{"compound": "Cu2CdGeTe3S", "space_group": "Cm", "system": "(10-1) surface plane", "method": "r2SCAN+rVV10", "remark": "may be polar", "surface formation energy [J/m^2]": 0.5}
{"compound": "ordered Mg0.5Cd0.5Te", "space_group": "R3m", "system": "(11-20) surface plane", "method": "r2SCAN", "surface formation energy [J/m^2]": 0.3}
{"compound": "Sr8Bi4H2O", "space_group": "I4/mmm", "system": "(112) surface plane", "method": "r2SCAN", "surface formation energy [J/m^2]": 0.6}
{"compound": "Mg2CdZnS4", "space_group": "I-42m", "system": "(103) surface", "method": "r2SCAN", "surface formation energy [J/m^2]": 0.7}
{"compound": "ordered InSb0.25As0.75", "space_group": "P-43m", "system": "(100) surface plane", "method": "r2SCAN+rVV10", "surface formation energy [J/m^2]": 0.8}
{"compound": "KNbS5", "space_group": "P21/c", "system": "(001) surface plane", "method": "r2SCAN", "surface formation energy [J/m^2]": 0.1}
{"compound": "Ag2TeSe2", "space_group": "C2/m", "system": "(110) surface plane", "method": "r2SCAN+rVV10", "surface formation energy [J/m^2]": 0.4}
{"compound": "LaPt2Si2", "space_group": "P4/nmm", "system": "(112) surface", "method": "r2SCAN", "surface formation energy [J/m^2]": 1.3}
{"compound": "ordered InAs0.25P0.75", "space_group": "I-42m", "system": "(102) surface plane", "method": "r2SCAN+rVV10", "surface formation energy [J/m^2]": 0.8}
{"compound": "LaNiIn4", "space_group": "Cmcm", "system": "(130) surface plane, spin-paired calculation", "method": "r2SCAN", "surface formation energy [J/m^2]": 0.9}
{"compound": "Fe3Pd4", "space_group": "C2/m", "system": "(111) surface plane", "method": "r2SCAN", "surface formation energy [J/m^2]": 1.8}
{"compound": "Cu2BeGeS4", "space_group": "I-42m", "system": "(112) surface", "method": "r2SCAN", "remark": "may be polar", "surface formation energy [J/m^2]": 0.6}
{"compound": "InSbTe2", "space_group": "R3m", "system": "(0001) surface plane", "method": "r2SCAN+rVV10", "surface formation energy [J/m^2]": 0.3}
{"compound": "CaAg3Ga2", "space_group": "P6/mmm", "system": "(10-10) surface", "method": "r2SCAN", "surface formation energy [J/m^2]": 0.9}
{"compound": "Ho2Mo2C3", "space_group": "C2/m", "system": "(31-1) surface plane", "method": "r2SCAN", "surface formation energy [J/m^2]": 1.7}
{"compound": "Sc4Zn3Ga", "space_group": "R-3m", "system": "(0001) surface", "method": "r2SCAN", "surface formation energy [J/m^2]": 1.6}
{"compound": "BaSbO2Cl", "space_group": "Cmcm", "system": "(010) surface plane", "method": "r2SCAN", "remark": "may be polar", "surface formation energy [J/m^2]": 1.2}
{"compound": "CaLa4Si3O13", "space_group": "P63", "system": "(0001) surface plane", "method": "r2SCAN", "remark": "may be polar", "surface formation energy [J/m^2]": 1.6}
{"compound": "In5Se5Br", "space_group": "Pmn21", "system": "(011) surface", "method": "r2SCAN", "surface formation energy [J/m^2]": 0.3}
{"compound": "Hg2Zn2TeS3", "space_group": "C2", "system": "(30-1) surface plane", "method": "r2SCAN+rVV10", "surface formation energy [J/m^2]": 0.4}
{"compound": "HfSb", "space_group": "P213", "system": "(110) surface plane", "method": "r2SCAN", "surface formation energy [J/m^2]": 1.2}
{"compound": "GdSbTe3", "space_group": "R3m", "system": "(11-20) surface plane", "method": "r2SCAN", "surface formation energy [J/m^2]": 0.5}
{"compound": "CaCdSeS", "space_group": "P3m1", "system": "(0001) surface", "method": "r2SCAN+rVV10", "surface formation energy [J/m^2]": 0.5}
{"compound": "orthorhombic germanium monosulfide", "space_group": "Pnma", "system": "(100) surface plane", "method": "r2SCAN+D3", "surface formation energy [J/m^2]": 0.2}